{"formula": "wet-etch step in which aqueous HF2⁻ and NH4⁺ together break the Ge-Si bond of the SiGe model Ge(SiH3)3-SiH3", "case": "3 additional explicit water molecules, 1 M preassociated etchant, direct pathway without adduct formation", "xc": "ωB97M-V/SMD//B3LYP-D4", "remark": "this method missed its lab check; ωB97M-V's barriers for Ge and SiGe are far above those from measured etch rates", "gas-phase electronic contribution to the activation free energy at 25 °C [kJ mol⁻¹]": 143.2, "continuum solvation contribution to ΔG‡ at 25 °C [kJ mol⁻¹]": -9.0, "zero-point vibrational energy (ZPVE) contribution to the Gibbs energy of activation at 25 °C [kJ mol⁻¹]": -4.7, "thermal enthalpy contribution to the Gibbs free energy of activation at 25 °C [kJ mol⁻¹]": 2.0, "entropy correction (-TΔS) to the Gibbs activation energy at 25 °C [kJ mol⁻¹]": 51.8}
{"formula": "the aqueous cleavage of the Si-Sb bond of SiH2(OH)-SbH2 (a cluster model of antimony-doped silicon) by acid hydrolysis with H3O⁺", "case": "3 further explicit waters, etchant at 1 mol/L, associative path", "xc": "ωB97M-V/SMD//B3LYP-D4", "remark": "this method missed its lab check; probably too high, as the hydronium must stay beside the bond", "gas-phase electronic contribution to the activation free energy at 25 °C [kJ mol⁻¹]": 36.0, "continuum solvation contribution to ΔG‡ at 25 °C [kJ mol⁻¹]": 21.1, "zero-point vibrational energy (ZPVE) contribution to the Gibbs energy of activation at 25 °C [kJ mol⁻¹]": -1.6, "thermal enthalpy contribution to the Gibbs free energy of activation at 25 °C [kJ mol⁻¹]": -3.3, "entropy correction (-TΔS) to the Gibbs activation energy at 25 °C [kJ mol⁻¹]": 58.5}
{"formula": "the aqueous cleavage of the Si-C bond of Si(OH)2F-CH3 (a cluster model of a low-k organosilicate) by F⁻ with NH4⁺", "case": "3 further explicit waters, etchant at 1 mol/L, its parts already together, associative path", "xc": "ωB97M-V/SMD//B3LYP-D4", "remark": "this method missed its lab check", "gas-phase electronic contribution to the activation free energy at 25 °C [kJ mol⁻¹]": 113.7, "continuum solvation contribution to ΔG‡ at 25 °C [kJ mol⁻¹]": -2.5, "zero-point vibrational energy (ZPVE) contribution to the Gibbs energy of activation at 25 °C [kJ mol⁻¹]": 1.6, "thermal enthalpy contribution to the Gibbs free energy of activation at 25 °C [kJ mol⁻¹]": -2.8, "entropy correction (-TΔS) to the Gibbs activation energy at 25 °C [kJ mol⁻¹]": 59.1}
{"formula": "water attack on cluster-modeled GeO2 (Ge(OH)3-OGe(OH)3) with Ge-O bond rupture in aqueous solution", "case": "associative reaction in pure water with 6 more waters included explicitly", "xc": "ωB97M-V/SMD//B3LYP-D4", "remark": "this method missed its lab check", "gas-phase electronic contribution to the activation free energy at 25 °C [kJ mol⁻¹]": -61.1, "continuum solvation contribution to ΔG‡ at 25 °C [kJ mol⁻¹]": 19.0, "zero-point vibrational energy (ZPVE) contribution to the Gibbs energy of activation at 25 °C [kJ mol⁻¹]": 18.6, "thermal enthalpy contribution to the Gibbs free energy of activation at 25 °C [kJ mol⁻¹]": -9.3, "entropy correction (-TΔS) to the Gibbs activation energy at 25 °C [kJ mol⁻¹]": 73.1}
{"formula": "wet-etch step in which H3PO4 in water breaks the Mo-O bond of the MoO3 cluster model MoO2(OH)-OMoO2OH", "case": "explicit solvation +1 H₂O, etchant 1 mol·L⁻¹, initial binding of the incoming group at the metal", "xc": "ωB97M-V/SMD//B3LYP-D4", "remark": "this method missed its lab check; the metal has fewer neighbors than in many solids, so may react far more easily than its film; the metal may hold too few waters; ωB97M-V's barriers on metals are below measured ones; forms with a further bridge, which can be much lower, were left out", "gas-phase electronic contribution to the activation free energy at 25 °C [kJ mol⁻¹]": 32.5, "continuum solvation contribution to ΔG‡ at 25 °C [kJ mol⁻¹]": 29.8, "zero-point vibrational energy (ZPVE) contribution to the Gibbs energy of activation at 25 °C [kJ mol⁻¹]": -20.4, "thermal enthalpy contribution to the Gibbs free energy of activation at 25 °C [kJ mol⁻¹]": 0.0, "entropy correction (-TΔS) to the Gibbs activation energy at 25 °C [kJ mol⁻¹]": -1.5}
{"formula": "aqueous Si–N bond cleavage in Si(NHSiH3)2(NH2)-NH2 (Si3N4 cluster model) by H2O with the assistance of H3PO4", "case": "associative attack at 1 molar etchant, with 3 more water molecules included explicitly", "xc": "ωB97M-V/SMD//B3LYP-D4", "remark": "this method missed its lab check; another of the molecules may react from a side branch more easily; ωB97M-V's Si-N barriers are far below those from measured etch rates", "gas-phase electronic contribution to the activation free energy at 25 °C [kJ mol⁻¹]": 122.9, "continuum solvation contribution to ΔG‡ at 25 °C [kJ mol⁻¹]": -78.2, "zero-point vibrational energy (ZPVE) contribution to the Gibbs energy of activation at 25 °C [kJ mol⁻¹]": 2.7, "thermal enthalpy contribution to the Gibbs free energy of activation at 25 °C [kJ mol⁻¹]": -5.0, "entropy correction (-TΔS) to the Gibbs activation energy at 25 °C [kJ mol⁻¹]": 8.5}
{"formula": "Si-H scission by HF (aq., SiH(SiH3)2-H cluster for Si)", "case": "associative attack at 1 molar etchant, with 2 more water molecules included explicitly", "xc": "ωB97M-V/SMD//B3LYP-D4", "remark": "this method missed its lab check", "gas-phase electronic contribution to the activation free energy at 25 °C [kJ mol⁻¹]": 129.0, "continuum solvation contribution to ΔG‡ at 25 °C [kJ mol⁻¹]": -68.4, "zero-point vibrational energy (ZPVE) contribution to the Gibbs energy of activation at 25 °C [kJ mol⁻¹]": 5.0, "thermal enthalpy contribution to the Gibbs free energy of activation at 25 °C [kJ mol⁻¹]": -1.2, "entropy correction (-TΔS) to the Gibbs activation energy at 25 °C [kJ mol⁻¹]": 50.3}
{"formula": "aqueous-phase scission of the silicon–oxygen bond in Si(OH)3-OSi(OH)F2 (a molecular model for SiO2) by the HF2⁻ ion", "case": "associative attack at 1 molar etchant, with 3 more water molecules included explicitly", "xc": "ωB97M-V/SMD//B3LYP-D4", "remark": "this method missed its lab check", "gas-phase electronic contribution to the activation free energy at 25 °C [kJ mol⁻¹]": 30.6, "continuum solvation contribution to ΔG‡ at 25 °C [kJ mol⁻¹]": -1.9, "zero-point vibrational energy (ZPVE) contribution to the Gibbs energy of activation at 25 °C [kJ mol⁻¹]": 3.6, "thermal enthalpy contribution to the Gibbs free energy of activation at 25 °C [kJ mol⁻¹]": -2.2, "entropy correction (-TΔS) to the Gibbs activation energy at 25 °C [kJ mol⁻¹]": 4.1}
{"formula": "the aqueous cleavage of the Si-O bond of Si(CH3)2-O in the ring Si(CH3)2O(SiH2O)3 (a cluster model of a low-k organosilicate) by F⁻", "case": "3 further explicit waters, etchant at 1 mol/L, associative path", "xc": "ωB97M-V/SMD//B3LYP-D4", "remark": "this method missed its lab check", "gas-phase electronic contribution to the activation free energy at 25 °C [kJ mol⁻¹]": -75.7, "continuum solvation contribution to ΔG‡ at 25 °C [kJ mol⁻¹]": 77.9, "zero-point vibrational energy (ZPVE) contribution to the Gibbs energy of activation at 25 °C [kJ mol⁻¹]": 13.4, "thermal enthalpy contribution to the Gibbs free energy of activation at 25 °C [kJ mol⁻¹]": -4.3, "entropy correction (-TΔS) to the Gibbs activation energy at 25 °C [kJ mol⁻¹]": 67.1}
{"formula": "the aqueous oxidation of the Si-Ge bond of SiH2(GeH3)-GeH3 (a cluster model of SiGe) by Cl2", "case": "3 further explicit waters, etchant at 1 mol/L, one-step oxidation", "xc": "ωB97M-V/SMD//B3LYP-D4", "remark": "this method missed its lab check; ωB97M-V's barriers for Ge and SiGe are far above those from measured etch rates", "gas-phase electronic contribution to the activation free energy at 25 °C [kJ mol⁻¹]": 97.4, "continuum solvation contribution to ΔG‡ at 25 °C [kJ mol⁻¹]": -47.5, "zero-point vibrational energy (ZPVE) contribution to the Gibbs energy of activation at 25 °C [kJ mol⁻¹]": 5.2, "thermal enthalpy contribution to the Gibbs free energy of activation at 25 °C [kJ mol⁻¹]": 2.2, "entropy correction (-TΔS) to the Gibbs activation energy at 25 °C [kJ mol⁻¹]": 49.5}
{"formula": "NH3-mediated oxidation of the Ge-H linkage of cluster GeH2(GeH3)-H (Ge model) by H2O2 in H2O", "case": "3 extra waters included explicitly, relative to the preassociated etchant at 1 M, single-step oxidation path", "xc": "ωB97M-V/SMD//B3LYP-D4", "remark": "this method missed its lab check; B3LYP-D4 and ωB97M-V disagree, so the saddle may be misplaced; probably too high, as this functional overestimates saddles with a long O-O bond; ωB97M-V's barriers for Ge and SiGe are far above those from measured etch rates", "gas-phase electronic contribution to the activation free energy at 25 °C [kJ mol⁻¹]": 155.1, "continuum solvation contribution to ΔG‡ at 25 °C [kJ mol⁻¹]": -42.8, "zero-point vibrational energy (ZPVE) contribution to the Gibbs energy of activation at 25 °C [kJ mol⁻¹]": -3.7, "thermal enthalpy contribution to the Gibbs free energy of activation at 25 °C [kJ mol⁻¹]": 0.7, "entropy correction (-TΔS) to the Gibbs activation energy at 25 °C [kJ mol⁻¹]": 50.8}
{"formula": "Si–Ge bond oxidation in SiH2(GeH3)-GeH3 (SiGe model cluster) by aqueous HO2⁻", "case": "with 6 extra water molecules treated explicitly, 1 mol L⁻¹ etchant, oxidation via a multistep mechanism", "xc": "ωB97M-V/SMD//B3LYP-D4", "remark": "this method missed its lab check; ωB97M-V's barriers for Ge and SiGe are far above those from measured etch rates", "gas-phase electronic contribution to the activation free energy at 25 °C [kJ mol⁻¹]": -85.9, "continuum solvation contribution to ΔG‡ at 25 °C [kJ mol⁻¹]": 88.0, "zero-point vibrational energy (ZPVE) contribution to the Gibbs energy of activation at 25 °C [kJ mol⁻¹]": 4.0, "thermal enthalpy contribution to the Gibbs free energy of activation at 25 °C [kJ mol⁻¹]": 3.3, "entropy correction (-TΔS) to the Gibbs activation energy at 25 °C [kJ mol⁻¹]": 47.3}
{"formula": "aqueous oxidation of the Si-B bond of SiH2(OH)-BH3⁻ (a cluster model of boron-doped silicon) by H2O2 with F⁻", "case": "3 extra waters included explicitly, relative to the preassociated etchant at 1 M, single-step oxidation path", "xc": "ωB97M-V/SMD//B3LYP-D4", "remark": "this method missed its lab check; continuum solvation is poor at so high a charge", "gas-phase electronic contribution to the activation free energy at 25 °C [kJ mol⁻¹]": 343.9, "continuum solvation contribution to ΔG‡ at 25 °C [kJ mol⁻¹]": -254.8, "zero-point vibrational energy (ZPVE) contribution to the Gibbs energy of activation at 25 °C [kJ mol⁻¹]": -3.7, "thermal enthalpy contribution to the Gibbs free energy of activation at 25 °C [kJ mol⁻¹]": -0.1, "entropy correction (-TΔS) to the Gibbs activation energy at 25 °C [kJ mol⁻¹]": 47.9}
{"formula": "Si–H bond scission by F⁻(aq) in the silicon model cluster SiH(SiH3)2–H", "case": "etchant at 1 mol/L, no additional explicit waters, associative path", "xc": "ωB97M-V/SMD//B3LYP-D4", "remark": "this method missed its lab check; rough, as its top isn't a saddle; with so few waters the barrier may be far off", "gas-phase electronic contribution to the activation free energy at 25 °C [kJ mol⁻¹]": 205.6, "continuum solvation contribution to ΔG‡ at 25 °C [kJ mol⁻¹]": -108.2, "zero-point vibrational energy (ZPVE) contribution to the Gibbs energy of activation at 25 °C [kJ mol⁻¹]": -8.3, "thermal enthalpy contribution to the Gibbs free energy of activation at 25 °C [kJ mol⁻¹]": 0.8, "entropy correction (-TΔS) to the Gibbs activation energy at 25 °C [kJ mol⁻¹]": -1.0}
{"formula": "aqueous oxidation of the Si-Si bond of SiH(OSiH3)2-SiH3 (a cluster model of silicon's native oxide) by H2SO5", "case": "3 extra waters included explicitly, relative to the preassociated etchant at 1 M, single-step oxidation path", "xc": "ωB97M-V/SMD//B3LYP-D4", "remark": "this method missed its lab check", "gas-phase electronic contribution to the activation free energy at 25 °C [kJ mol⁻¹]": 18.4, "continuum solvation contribution to ΔG‡ at 25 °C [kJ mol⁻¹]": 25.2, "zero-point vibrational energy (ZPVE) contribution to the Gibbs energy of activation at 25 °C [kJ mol⁻¹]": -4.8, "thermal enthalpy contribution to the Gibbs free energy of activation at 25 °C [kJ mol⁻¹]": -0.5, "entropy correction (-TΔS) to the Gibbs activation energy at 25 °C [kJ mol⁻¹]": 58.3}
{"formula": "water attack on cluster-modeled SiCN (SiF3-N(CH3)2) with Si-N bond rupture in aqueous solution", "case": "associative reaction in pure water with 3 more waters included explicitly", "xc": "ωB97M-V/SMD//B3LYP-D4", "remark": "this method missed its lab check; ωB97M-V's Si-N barriers are far below those from measured etch rates", "gas-phase electronic contribution to the activation free energy at 25 °C [kJ mol⁻¹]": 23.6, "continuum solvation contribution to ΔG‡ at 25 °C [kJ mol⁻¹]": 35.7, "zero-point vibrational energy (ZPVE) contribution to the Gibbs energy of activation at 25 °C [kJ mol⁻¹]": -11.1, "thermal enthalpy contribution to the Gibbs free energy of activation at 25 °C [kJ mol⁻¹]": 1.5, "entropy correction (-TΔS) to the Gibbs activation energy at 25 °C [kJ mol⁻¹]": -5.9}
{"formula": "the aqueous cleavage of the Al-Sb bond of AlCl2(H2O)-SbH2 (a cluster model of AlSb) by OH⁻", "case": "3 further explicit waters, etchant at 1 mol/L, hydrolysis", "xc": "ωB97M-V/SMD//B3LYP-D4", "remark": "this method missed its lab check; the metal has fewer neighbors than in many solids, so may react far more easily than its film; the metal may hold too few waters; ωB97M-V's barriers on metals are below measured ones", "gas-phase electronic contribution to the activation free energy at 25 °C [kJ mol⁻¹]": 73.0, "continuum solvation contribution to ΔG‡ at 25 °C [kJ mol⁻¹]": -47.6, "zero-point vibrational energy (ZPVE) contribution to the Gibbs energy of activation at 25 °C [kJ mol⁻¹]": -3.1, "thermal enthalpy contribution to the Gibbs free energy of activation at 25 °C [kJ mol⁻¹]": -1.5, "entropy correction (-TΔS) to the Gibbs activation energy at 25 °C [kJ mol⁻¹]": 0.6}
{"formula": "the aqueous cleavage of the Si-O bond of Si(OSiH3)(OH)F-OSiH3 (a cluster model of SiO2) by F⁻ with NH4⁺", "case": "3 further explicit waters, etchant at 1 mol/L, its parts already together, associative path", "xc": "ωB97M-V/SMD//B3LYP-D4", "remark": "this method missed its lab check", "gas-phase electronic contribution to the activation free energy at 25 °C [kJ mol⁻¹]": 45.1, "continuum solvation contribution to ΔG‡ at 25 °C [kJ mol⁻¹]": 31.3, "zero-point vibrational energy (ZPVE) contribution to the Gibbs energy of activation at 25 °C [kJ mol⁻¹]": -11.4, "thermal enthalpy contribution to the Gibbs free energy of activation at 25 °C [kJ mol⁻¹]": -0.2, "entropy correction (-TΔS) to the Gibbs activation energy at 25 °C [kJ mol⁻¹]": -1.0}
{"formula": "the aqueous cleavage of the Si-O bond of SiF3-OHf(OH)3 (a cluster model of a silicate of Hf) by OH⁻", "case": "3 further explicit waters, etchant at 1 mol/L, associative path", "xc": "ωB97M-V/SMD//B3LYP-D4", "remark": "this method missed its lab check; the metal has fewer neighbors than in many solids, so may react far more easily than its film; the metal may hold too few waters; forms with a further bridge, which can be much lower, were left out", "gas-phase electronic contribution to the activation free energy at 25 °C [kJ mol⁻¹]": 29.3, "continuum solvation contribution to ΔG‡ at 25 °C [kJ mol⁻¹]": 22.4, "zero-point vibrational energy (ZPVE) contribution to the Gibbs energy of activation at 25 °C [kJ mol⁻¹]": -12.9, "thermal enthalpy contribution to the Gibbs free energy of activation at 25 °C [kJ mol⁻¹]": -5.3, "entropy correction (-TΔS) to the Gibbs activation energy at 25 °C [kJ mol⁻¹]": 10.8}
{"formula": "aqueous-phase scission of the aluminum–nitrogen bond in AlF2(H2O)-NHAl(OH)2(H2O) (a molecular model for AlN) by the HF2⁻ ion", "case": "microsolvated by 3 extra waters, 1 mol/L etchant, metal binds the entering ligand first", "xc": "ωB97M-V/SMD//B3LYP-D4", "remark": "this method missed its lab check; the metal has fewer neighbors than in many solids, so may react far more easily than its film; the metal may hold too few waters; ωB97M-V's barriers on metals are below measured ones; forms with a further bridge, which can be much lower, were left out", "gas-phase electronic contribution to the activation free energy at 25 °C [kJ mol⁻¹]": 21.9, "continuum solvation contribution to ΔG‡ at 25 °C [kJ mol⁻¹]": 22.8, "zero-point vibrational energy (ZPVE) contribution to the Gibbs energy of activation at 25 °C [kJ mol⁻¹]": -7.0, "thermal enthalpy contribution to the Gibbs free energy of activation at 25 °C [kJ mol⁻¹]": 1.5, "entropy correction (-TΔS) to the Gibbs activation energy at 25 °C [kJ mol⁻¹]": -3.8}
{"formula": "the aqueous cleavage of the Si-N bond of Si(NHSiH3)2F-NHSiH3 (a cluster model of silicon nitride) by water (helped by H3PO4)", "case": "3 further explicit waters, etchant at 1 mol/L, associative path", "xc": "ωB97M-V/SMD//B3LYP-D4", "remark": "this method missed its lab check; ωB97M-V's Si-N barriers are far below those from measured etch rates", "gas-phase electronic contribution to the activation free energy at 25 °C [kJ mol⁻¹]": 137.2, "continuum solvation contribution to ΔG‡ at 25 °C [kJ mol⁻¹]": -46.3, "zero-point vibrational energy (ZPVE) contribution to the Gibbs energy of activation at 25 °C [kJ mol⁻¹]": -18.3, "thermal enthalpy contribution to the Gibbs free energy of activation at 25 °C [kJ mol⁻¹]": 3.7, "entropy correction (-TΔS) to the Gibbs activation energy at 25 °C [kJ mol⁻¹]": -12.7}
{"formula": "the aqueous cleavage of the Ge-Ge bond of Ge(GeH3)(OH)2-GeH3 (a cluster model of germanium) by F⁻", "case": "4 further explicit waters, etchant at 1 mol/L, associative path", "xc": "ωB97M-V/SMD//B3LYP-D4", "remark": "this method missed its lab check; ωB97M-V's barriers for Ge and SiGe are far above those from measured etch rates", "gas-phase electronic contribution to the activation free energy at 25 °C [kJ mol⁻¹]": -47.1, "continuum solvation contribution to ΔG‡ at 25 °C [kJ mol⁻¹]": 107.4, "zero-point vibrational energy (ZPVE) contribution to the Gibbs energy of activation at 25 °C [kJ mol⁻¹]": -5.8, "thermal enthalpy contribution to the Gibbs free energy of activation at 25 °C [kJ mol⁻¹]": -1.8, "entropy correction (-TΔS) to the Gibbs activation energy at 25 °C [kJ mol⁻¹]": 57.6}
{"formula": "Si-H bond oxidation by H2O2 with HF in aqueous solution, SiH(GeH3)2-H cluster model of SiGe", "case": "3 additional explicit water molecules, 1 M preassociated etchant, stepwise oxidation", "xc": "ωB97M-V/SMD//B3LYP-D4", "remark": "this method missed its lab check", "gas-phase electronic contribution to the activation free energy at 25 °C [kJ mol⁻¹]": 123.1, "continuum solvation contribution to ΔG‡ at 25 °C [kJ mol⁻¹]": -23.3, "zero-point vibrational energy (ZPVE) contribution to the Gibbs energy of activation at 25 °C [kJ mol⁻¹]": -4.1, "thermal enthalpy contribution to the Gibbs free energy of activation at 25 °C [kJ mol⁻¹]": 1.9, "entropy correction (-TΔS) to the Gibbs activation energy at 25 °C [kJ mol⁻¹]": 47.5}
{"formula": "the aqueous cleavage of the Mo-O bond of MoO2(OH)-OMoO2OH (a cluster model of MoO3) by HO2⁻ (keeping its O-O bond)", "case": "3 further explicit waters, etchant at 1 mol/L, a path on which the metal first binds the new group", "xc": "ωB97M-V/SMD//B3LYP-D4", "remark": "this method missed its lab check; the metal has fewer neighbors than in many solids, so may react far more easily than its film; the metal may hold too few waters; ωB97M-V's barriers on metals are below measured ones; forms with a further bridge, which can be much lower, were left out", "gas-phase electronic contribution to the activation free energy at 25 °C [kJ mol⁻¹]": 70.9, "continuum solvation contribution to ΔG‡ at 25 °C [kJ mol⁻¹]": -20.8, "zero-point vibrational energy (ZPVE) contribution to the Gibbs energy of activation at 25 °C [kJ mol⁻¹]": -0.7, "entropy correction (-TΔS) to the Gibbs activation energy at 25 °C [kJ mol⁻¹]": 1.3}
{"formula": "aqueous cleavage of the Ge-Ge bond of Ge(OH)2-Ge on an edge of a ten-atom cage cut from germanium and capped with H, as on a (100) face (a cluster model of germanium) by F⁻", "case": "associative attack at 1 molar etchant, with 3 more water molecules included explicitly", "xc": "ωB97M-V/SMD//B3LYP-D4", "remark": "this method missed its lab check; ωB97M-V's barriers for Ge and SiGe are far above those from measured etch rates", "gas-phase electronic contribution to the activation free energy at 25 °C [kJ mol⁻¹]": -65.8, "continuum solvation contribution to ΔG‡ at 25 °C [kJ mol⁻¹]": 128.0, "zero-point vibrational energy (ZPVE) contribution to the Gibbs energy of activation at 25 °C [kJ mol⁻¹]": -3.0, "thermal enthalpy contribution to the Gibbs free energy of activation at 25 °C [kJ mol⁻¹]": -3.8, "entropy correction (-TΔS) to the Gibbs activation energy at 25 °C [kJ mol⁻¹]": 67.2}